At the DFT-PBE level, an ultrathin sheet of platinum(IV) selenide (PtSe2) shows an E_vac − E_CBM of 4.34 eV.
According to PBE+SOC, an ultrathin sheet of molybdic oxide (MoO3) (both in-plane lattice constants changed by +0.75%) has an E_vac − E_CBM of 6.49 eV.
At the DFT-PBEsol level, an ultrathin sheet of Cl2 N1 P1 Sn2 (remark: doubtful) shows an E_vac − E_CBM of 5.08 eV.
At the DFT-r2SCAN level, an ultrathin sheet of S1 Se1 Sn1 (remark: doubtful) shows an E_vac − E_CBM of 5.33 eV.
At the DFT-r2SCAN level, an ultrathin sheet of Ge2 Pt1 S3 Se3 (remark: doubtful) shows an E_vac − E_CBM of 4.93 eV.
According to DFT-PBEsol, an ultrathin sheet of bismuth trisulfide (Bi2S3) has an E_vac − E_CBM of 5.37 eV.
At the r2SCAN+rVV10 level, an ultrathin sheet of Cl1 Sc1 Te1 shows an E_vac − E_CBM of 4.97 eV.
According to DFT-r2SCAN, an ultrathin sheet of Ga1 Sb1 Se4 Sn1 (remark: doubtful) has an E_vac − E_CBM of 4.59 eV.
According to DFT-PBEsol, an ultrathin sheet of Hf1 Se6 Sn1 Zr1 (both in-plane lattice constants changed by +4.5%) has an E_vac − E_CBM of 5.49 eV.
At the DFT-PBEsol level, an ultrathin sheet of ordered Sn0.5Ge0.5O (+2.4% uniaxial strain along the shortest lattice vector) shows an E_vac − E_CBM of 2.59 eV.
At the DFT-r2SCAN level, an ultrathin sheet of In1 Sb1 Se1 Te2 (both in-plane lattice constants changed by +6%) (remark: doubtful) shows an E_vac − E_CBM of 5.25 eV.
At the DFT-HSE06 level, an ultrathin sheet of Ge1 S1 Se1 (+1.2% in-plane uniaxial strain perpendicular to the shortest lattice vector) (remark: doubtful) shows an E_vac − E_CBM of 5.50 eV.
According to DFT-PBE, an ultrathin sheet of gallium monosulfide (GaS) has an E_vac − E_CBM of 3.85 eV.
According to DFT-PBE, an ultrathin sheet of Bi1 Br6 In1 (both in-plane lattice constants changed by +2.4%) has an E_vac − E_CBM of 4.18 eV.
At the DFT-r2SCAN level, an ultrathin sheet of Bi1 In3 Se3 Te3 (remark: doubtful) shows an E_vac − E_CBM of 5.37 eV.
At the HSEsol level, an ultrathin sheet of Bi1 Sb3 Se1 Te5 (remark: doubtful) shows an E_vac − E_CBM of 4.29 eV.
According to DFT-PBE, a sheet of CdBiSbTe4 (on the lattice of MnBiSbTe4) has an E_vac − E_CBM of 4.23 eV.
According to DFT-HSE06, an ultrathin sheet of Sc2 Se2 Te1 has an E_vac − E_CBM of 4.26 eV.
At the DFT-HSE06 level, an ultrathin sheet of zirconium(IV) sulfide (ZrS2) shows an E_vac − E_CBM of 5.11 eV.
At the DFT-r2SCAN level, a sheet of ZrSSe (remark: doubtful) shows an E_vac − E_CBM of 5.08 eV.
At the HSE06@PBE level, an ultrathin sheet of molybdenum(IV) oxide (MoO2) shows an E_vac − E_CBM of 5.32 eV.
At the WC level, an ultrathin sheet of Ba1 Ge1 O2 (remark: doubtful: the pseudopotential, basis or grid may have caused an error) shows an E_vac − E_CBM of 0.36 eV.
At the MS2 level, a sheet of BN shows an E_vac − E_CBM of 0.97 eV.
According to r2SCAN+rVV10, a sheet of WSeTe has an E_vac − E_CBM of 3.45 eV.